Computed values

r2SCAN with HSE06 band edges predicts that Si on V's site in Ca2V2O7 (C2/m) (remark: further charges may be stable) has an E(-1/0) - E_VBM of 1.61 eV and an E_CBM - E(-1/0) of 3.17 eV.
HSE06 hybrid DFT gives the Co(Zn) defect in LiNbO3-type zinc metatitanate an E(-1/0) - E_VBM of 4.11 eV and an E_CBM - E(-1/0) of 0.46 eV.
HSE06 hybrid DFT predicts that the (Al(La) + Sr(La)) complex in hexagonal lanthanum oxide (P-3m1) has an E(-1/0) - E_VBM of 0.84 eV and an E_CBM - E(-1/0) of 4.47 eV.
r2SCAN with HSE06 band edges predicts that Mg on La's site in La2NBr2F (Ibam) has an E(0/+1) - E_VBM of 0.93 eV, an E_CBM - E(0/+1) of 2.83 eV, an E(-1/0) - E_VBM of 0.98 eV and an E_CBM - E(-1/0) of 2.79 eV.